MgCu2 (space group Fd-3m, no. 227) by revTPSS -> isotropic shear modulus 45.1 GPa, isotropic Young's modulus 119 GPa, isotropic Poisson's ratio 0.314, elastic constant C11 153 GPa, elastic constant C12 82.6 GPa, elastic constant C13 82.6 GPa; vs measured: shear modulus 36 GPa (Voigt average from measured stiffnesses), C11 125 GPa, C12 71.7 GPa